Calculated properties

compound  space group  case  method  remark  result
amorphous oxide of Ga and Zn in the atomic ratio 1:1  -  random atom, no defects  LAK ΔSCF on r²SCAN geometries  not checked against measurements; a learned potential made the glass  ΔEB(Ga 2p) relative to the Ga average in the defect-free film (mean of 16 sites) -0.02 eV; ΔBE(Ga 2p) relative to the Ga mean in the defect-free film (min of 16 sites) -0.40 eV; Ga 2p chemical shift with respect to the average Ga 2p binding energy in the defect-free film, highest of 16 sites 0.39 eV; Ga 2p XPS BE shift variability between sites (1 SD, n = 16) 0.22 eV; avg. ΔBE(Ga 2p) (13 sites bonded to 4 O, vs. mean Ga BE of the defect-free film) 0.00 eV; avg. ΔBE(Ga 2p) (3 sites bonded to 5 O, vs. mean Ga BE of the defect-free film) -0.12 eV
SiO2 on the polar faces of GaN  -  Ga atom (bonded to 3 N at 1.86 to 1.91 Å; 1.3 Å from the defect's centre; 1.0 Å into the GaN from the interface at the Ga face (0001) of GaN) at a Ga dangling bond (backed by three N) with added Cl (charge +2; 0.1 Å into the amorphous SiO2 from the interface at the Ga face (0001) of GaN) in a stack  r²SCAN ΔSCF on HSE06 geometries  atoms' shifts narrowly missed their lab check; one small model of the interface; the passivant doesn't stay bonded at the defect; the defect has rebonded away from its first site  Ga 2p binding energy shift with respect to the same atom without the defect 2.24 eV
amorphous oxide of In and Ga in the atomic ratio 1:1  -  Ga atom (neighbours O at 1.83, 1.87, 1.87 and 2.29 Å; H at 1.73 Å; nearest metal Ga at 3.09 Å; 1.73 Å from the defect) at an O vacancy holding two H (charge +2; as one H on metal and a hydroxyl; the missing O was bonded to 3 Ga; nearest metals Ga at 1.9 Å, Ga at 2.0 Å, Ga at 2.4 Å, In at 3.3 Å and Ga at 3.3 Å)  HSE06 ΔSCF on r²SCAN geometries  not checked against measurements; a learned potential made the glass; without the cell's charged background, about 0.2 eV higher per unit of positive charge  Ga 2p XPS binding energy shift vs. the mean over Ga atoms in the defect-free film 0.72 eV
a-SiO₂ on a-InGaZnO₄  -  Ga atom (bonded to 5 O at 1.87 to 2.04 Å; bonded to the added O; 3.0 Å into the amorphous InGaZnO4 from the interface) at interstitial O (charge -2; 1.8 Å into the amorphous InGaZnO4 from the interface) in a stack  HSE06 ΔSCF  atoms' shifts narrowly missed their lab check; one small model of the interface; includes a wider rearrangement of the stack  Ga 2p binding energy shift with respect to the same atom without the defect -0.99 eV
amorphous In-Ga-Zn oxide (In:Ga:Zn = 1:2:1)  -  Ga atom (neighbours O at 1.82, 1.82, 1.85 and 1.86 Å; nearest metal Zn at 2.89 Å), defect-free, quenched sample 8  HSE06 ΔSCF on r²SCAN geometries  not checked against measurements; a learned potential made the glass  Ga 2p XPS binding energy shift vs. the mean over Ga atoms in the defect-free film -0.23 eV
amorphous oxide of In and Ga in the atomic ratio 2:1  -  Ga atom (neighbours O at 1.83, 1.90 and 1.92 Å; H at 1.59 Å; nearest metal In at 3.18 Å; 1.59 Å from the defect) at an O vacancy holding two H (charge +2; as one H on metal and a hydroxyl; the missing O was bonded to 1 In and 2 Ga; nearest metals Ga at 2.0 Å, Ga at 2.1 Å, In at 2.4 Å, In at 3.0 Å and Ga at 3.7 Å)  LAK ΔSCF on r²SCAN geometries  not checked against measurements; a learned potential made the glass; without the cell's charged background, about 0.2 eV higher per unit of positive charge  Ga 2p XPS binding energy shift vs. the mean over Ga atoms in the defect-free film 0.25 eV
amorphous oxide of Ga and Zn in the atomic ratio 2:1  -  Ga atom (neighbours O at 1.81, 1.82 and 1.86 Å; H at 1.67 Å; nearest metal Ga at 3.12 Å; 1.67 Å from the defect) at an O vacancy holding two H (charge 0; as two H on metals; the missing O was bonded to 3 Ga; nearest metals Ga at 1.8 Å, Ga at 2.1 Å, Ga at 2.2 Å, Zn at 3.4 Å and Ga at 3.5 Å)  LAK ΔSCF on r²SCAN geometries  not checked against measurements; a learned potential made the glass  Ga 2p XPS binding energy shift vs. the mean over Ga atoms in the defect-free film 0.42 eV
wurtzite GaN  P63mc  Tc on Ga's site, charge 0, atom: Ga with 4 N at 1.95 to 1.98 Å, 5.0 Å from the defect  HSE06 ΔSCF on r²SCAN geometries  such values missed their lab check, which had only other elements  Ga 2p core-level shift (CLS) referenced to the ideal bulk crystal 0.09 eV
amorphous oxide of Ga and Zn in the atomic ratio 1:2  -  Ga atom (with a share of the trapped electrons; neighbours O at 1.88, 2.06, 2.07 and 2.12 Å; nearest metal Zn at 2.47 Å; 1.58 Å from the defect) at an O vacancy (charge 0; the missing O was bonded to 1 Ga and 2 Zn; nearest metals Zn at 1.3 Å, Ga at 1.6 Å, Zn at 2.2 Å, Zn at 3.4 Å and Ga at 3.4 Å)  HSE06 ΔSCF on r²SCAN geometries  not checked against measurements; a learned potential made the glass  Ga 2p XPS binding energy shift vs. the mean over Ga atoms in the defect-free film -0.26 eV
amorphous In-Ga-Zn oxide (In:Ga:Zn = 3:2:1)  -  Ga atom (with a share of the trapped electrons; neighbours O at 1.89, 1.91 and 1.91 Å; nearest metal In at 2.68 Å; 1.81 Å from the defect) at an O vacancy holding one H (charge -1; as H on metal; the missing O was bonded to 1 In, 2 Ga and 1 Zn; nearest metals Ga at 1.8 Å, In at 1.9 Å, Ga at 2.3 Å, Zn at 2.3 Å and Ga at 3.5 Å)  LAK ΔSCF on r²SCAN geometries  not checked against measurements; a learned potential made the glass; metals trap two of the electrons, and in HSE06 such forms are almost never as stable as charge +1; without the cell's charged background, about 0.2 eV higher per unit of positive charge  Ga 2p XPS binding energy shift vs. the mean over Ga atoms in the defect-free film -0.31 eV
amorphous oxide of In and Ga in the atomic ratio 1:2  -  Ga atom (neighbours O at 1.84, 1.88 and 1.90 Å; H at 1.51 Å; nearest metal In at 2.85 Å; 1.51 Å from the defect) at an O vacancy holding one H (charge -1; as H on metal; the missing O was bonded to 1 In and 2 Ga; nearest metals Ga at 1.7 Å, Ga at 1.9 Å, In at 2.2 Å, In at 3.2 Å and Ga at 3.5 Å)  HSE06 ΔSCF on r²SCAN geometries  not checked against measurements; a learned potential made the glass; the structure isn't a minimum in HSE06; metals trap two of the electrons, and in HSE06 such forms are almost never as stable as charge +1; without the cell's charged background, about 0.2 eV higher per unit of positive charge  Ga 2p XPS binding energy shift vs. the mean over Ga atoms in the defect-free film -0.46 eV
amorphous mixed oxide of indium, gallium and zinc in the atomic proportions 2:3:1  -  nearest metal to an H on metal at an O vacancy holding one H (charge +1)  HSE06 ΔSCF on r²SCAN geometries  not checked against measurements; a learned potential made the glass; without the cell's charged background, about 0.2 eV higher per unit of positive charge; some sites include a lasting rearrangement of the glass  mean shift in Ga 2p core-electron binding energy (ΔCEBE) across 20 sites where the atom is gallium, measured from that element's average in the defect-free film 0.12 eV; Ga 2p binding energy minus its mean value in the defect-free film (minimum over 20 Ga sites) -0.60 eV; ΔBE(Ga 2p) relative to the Ga mean in the defect-free film (max of 20 Ga sites) 0.68 eV; Ga 2p core-level binding energy shift relative to the Ga average in the defect-free film, averaged over the 13 sites bonded to 3 O and 1 H 0.14 eV; Ga 2p core-level binding energy shift relative to the Ga average in the defect-free film, averaged over the 7 sites bonded to 4 O and 1 H 0.09 eV
amorphous mixed oxide of indium, gallium and zinc in the atomic proportions 4:1:1  -  Ga atom (neighbours O at 1.80, 1.85 and 1.89 Å; H at 1.64 Å; nearest metal In at 3.36 Å; 1.64 Å from the defect) at interstitial H (charge -1; as H on metal; nearest metals Ga at 1.6 Å, In at 2.0 Å, In at 3.1 Å, In at 3.3 Å and In at 3.4 Å)  LAK ΔSCF on r²SCAN geometries  not checked against measurements; a learned potential made the glass; usually not the lowest form at this charge; includes a lasting rearrangement of the glass; without the cell's charged background, about 0.2 eV higher per unit of positive charge  Ga 2p XPS binding energy shift vs. the mean over Ga atoms in the defect-free film 0.07 eV
zincblende gallium monophosphide  F4̄3m  Ga antisite on the P site, charge -2, atom: Ga with 4 Ga at 2.33 Å, part of the defect  PBEsol ΔSCF on r²SCAN geometries  such values missed their lab check, which had only other elements; one k-point can split like atoms by about 0.3 eV  Ga 2p core-level shift (CLS) referenced to the ideal bulk crystal -2.34 eV
amorphous oxide of Ga and Zn in the atomic ratio 5:1  -  Ga atom (with a share of the trapped electrons; neighbours O at 1.90, 1.93 and 1.94 Å; nearest metal Ga at 2.63 Å; 1.68 Å from the defect) at an O vacancy (charge 0; the missing O was bonded to 3 Ga; nearest metals Ga at 1.6 Å, Ga at 1.7 Å, Ga at 2.3 Å, Ga at 3.2 Å and Ga at 3.3 Å)  r²SCAN ΔSCF  not checked against measurements; a learned potential made the glass; includes a lasting rearrangement of the glass  Ga 2p XPS binding energy shift vs. the mean over Ga atoms in the defect-free film -0.30 eV
cation-terminated In₀.₅Ga₀.₅As(001) capped with Al₂O₃  -  Ga atom (bonded to 2 O at 1.83 to 1.92 Å and 2 As at 2.46 to 2.53 Å; bonded to the added O; 0.6 Å into the In0.5Ga0.5As from the interface) at a Ga dangling bond (backed by two As and one O) with added OH (charge 0; 0.2 Å into the amorphous Al2O3 from the interface) in a stack  PBEsol ΔSCF on HSE06 geometries  atoms' shifts narrowly missed their lab check; one small model of the interface; the alloy is an ordered stand-in  Ga 2p binding energy shift with respect to the same atom without the defect 0.02 eV; initial-state Ga 2p binding energy shift relative to the same atom in the defect-free structure -0.19 eV; core-hole screening contribution to the Ga 2p shift with respect to the same atom in the absence of the defect 0.21 eV